InRh2Li (Fm-3m, #225) by PBEsol+DMFT → highest long-lived on-site d-electron moment in the paramagnetic (PM) phase 0.085 μ_B, largest unscreened (instantaneous) d-shell local moment 1.139 μ_B, quasiparticle mass enhancement factor m*/m_b 1.193
SnPtPd2 (P4/mmm, #123), -1.5% biaxial strain in the (001) plane by PBEsol+DMFT → highest long-lived on-site d-electron moment in the paramagnetic (PM) phase 0.015 μ_B, largest unscreened (instantaneous) d-shell local moment 0.700 μ_B, quasiparticle mass enhancement factor m*/m_b 1.033
V2NAs (P6_3/mmc, #194) by PBEsol+DMFT → highest long-lived on-site d-electron moment in the paramagnetic (PM) phase 0.321 μ_B, largest unscreened (instantaneous) d-shell local moment 1.847 μ_B, quasiparticle mass enhancement factor m*/m_b 1.383
Rh3V (R-3m, #166) by PBEsol+DMFT → highest long-lived on-site d-electron moment in the paramagnetic (PM) phase 0.148 μ_B, largest unscreened (instantaneous) d-shell local moment 1.857 μ_B, quasiparticle mass enhancement factor m*/m_b 1.200